Computed values

DFT-LDA run on CoCu7 in No. 69 finished: net magnetic moment = 0.00 μB per atom
EAM (force field) run on Zr3AgAu5Al3 in Imm2 finished: volume = 19.4 Å³ per atom